(110) surface of molybdenum with a 2×1 superstructure of oxygen in threefold hollows at half-monolayer coverage, surface Mo atom (bonded to 2 O and 10 Mo, and to F of the adsorbate; 1.2 Å below the adsorbate-free surface's top heavy atom; one of 2 alike) beside reacted MoF6 (split into F4Mo (on Mo and O) and 2 × F (on Mo)), adsorbed at a surface density of 0.89 × 10¹⁴ per cm²; r2SCAN+rVV10 (remark: other products may be lower); distance from Mo to its nearest bonded O neighbour 2.06 Å; maximum Mo–O bond length 2.15 Å; Mo-Mo bond length (min) 2.69 Å; Mo-Mo bond length (max) 3.24 Å; Mo(surface)-F(adsorbate) bond distance 2.29 Å